Computed values

According to HSE06, HfSi5N8 in Pm has a calculated band gap of 4.16 eV.
At the PBEsol level, Al1 Se3 Y1 in R$\bar{3}$c, #167 shows a formation energy of -1.19 eV/atom.
At the PBE level, Bi1 Pb1 in P4/mmm, #123 shows a volume of 32.1 Å³/atom.
At the LDA level, InGaTe2 in P-6m2 (remark: doubtful: it includes the strain energy of another functional's geometry) shows a formation energy of -0.27 eV/atom.
According to PBE, Pb1 S1 Se1 Zn1 in Pmm2, #25 has a density of 5.984 g/cm³, a mean distance to the nearest neighbour of 2.595 Å, a lattice constant a of 4.140 Å, a lattice constant b of 5.560 Å, a lattice constant c of 4.625 Å and a mean distance from the Zn site to its 6 nearest neighbours of 3.030 Å.
According to revPBE, Nb1 O8 Ta1 V2 in Immm, #71 (under uniaxial strain of +1.6% in the [001] direction) has a density of states within about 0.4 eV of the Fermi level of 0.508 states/eV per atom, a spin polarisation near the Fermi level of 88.53 % and a largest spin moment on one atom of 1.391 μB.
According to rSCAN, Sc1 Se2 Te2 V1 in P$\bar{6}$m2, #187 has a net magnetic moment of 0.18 μB/atom.
At the r²SCAN level, ordered Ga$_{0.2}$Al$_{0.8}$P in R3m, #160 (+3% isotropic strain within the (0001) plane) shows a mean electron effective mass of 0.34 m_e.
According to PBEsol, Cd1 Cr1 S1 Te1 in P3m1, #156 (under uniaxial strain of +1% in the [1$\bar{1}$00] direction) has a net magnetic moment of 0.87 μB/atom.
At the GW (G0W0 from PBE) level, Ge3 Si2 Sn1 in Cc, #9 shows a calculated band gap of 0.76 eV.
At the PBEsol level, Fe1 Ge1 Mn1 in P6$_{3}$/mmc, #194 (-1% isotropic strain within the (0001) plane) shows a lattice constant a of 4.002 Å, a lattice constant c of 4.977 Å, a density of 8.824 g/cm³, a mean distance to the nearest neighbour of 2.370 Å, a shortest distance from Fe to its first shell of neighbours of 2.311 Å and a longest distance from Fe to its first shell of neighbours of 2.624 Å. When unstrained Fe1 Ge1 Mn1 (MnGeNi type, hexagonal, P63/mmc) is measured, a = 4.104, c = 5.223 Å.
According to MACE-MPA-0 (machine-learned potential), K3Ta2NbO9 in P4/mmm (+2% biaxial strain in the (110) plane) has an energy relative to the unstrained cell of 10.80 meV/atom and a mean in-plane stress, positive in tension of 6.386 GPa.